Simulation summary

Formula & Symmetry & Functional & Remark & ΔEf [eV atom⁻¹] \\
\hline
rhombohedral AlSnS2 & #166 & optB88-vdW & doubtful: it includes the strain energy of another functional's geometry & -1.0 \\
orthorhombic K4Na2Li2TeSe3 & #42 & optB88-vdW & - & -1.2 \\
rhombohedral K2HfI6 & #148 & r2SCAN & doubtful: it includes the strain energy of another functional's geometry & -1.5 \\
tetragonal CuIn2BiSe2 & #119 & SOGGA & - & -0.1 \\
SrAl2C2 & P-3m1 & PBEsol & - & -0.1 \\
triclinic KGe2H3O5 & #1 & r2SCAN & - & -1.2 \\
cubic Cs2VMnF6 & #225 & LAK & - & -3.2 \\
monoclinic SrAg2GeS2Se2 & #5 & LDA & doubtful: it includes the strain energy of another functional's geometry & -0.7 \\
monoclinic GaY2ScN4 & #8 & LDA & - & -1.7 \\
TiMoNiAu & P4mm & HSE06 & doubtful: it includes the strain energy of another functional's geometry & -0.1 \\
rhombohedral ScTaP2 & #166 & r2SCAN & - & -1.2 \\
monoclinic Y2Se3 & #15 & r2SCAN+SOC & doubtful: it includes the strain energy of another functional's geometry & -2.2 \\
Pd2Al3Sn & Pn-3m & r2SCAN & - & -0.5 \\
rhombohedral ZnGa2Se2 & #166 & HSE06 & doubtful: it relaxed to a cell whose proportions differ from the given one's by over 8% & -0.4 \\
Ru3Zn & Pmmm & HSE06 & - & 0.1 \\
rhombohedral Hf3BN & #160 & PBEsol & - & -1.0 \\
cubic TaW2Ru & #216 & LDA & - & 0.0 \\
NaTiFeBiO6 & R3 & PBEsol & doubtful & -1.9 \\
orthorhombic Ga3AlPBi2As & #25 & PBEsol & - & -0.1 \\
monoclinic Sc6Ni2RuIr3 & #12 & r2SCAN & - & -0.9 \\
trigonal NaInS2 & #156 & PBEsol & - & -0.8 \\
trigonal Ca2PbS3 & #164 & MS1 & - & -1.7 \\
Zr3SSe5 & P31m & SCAN & doubtful: it includes the strain energy of another functional's geometry & -1.6 \\
W5MoN6 & P-6m2 & PBEsol & - & -0.3 \\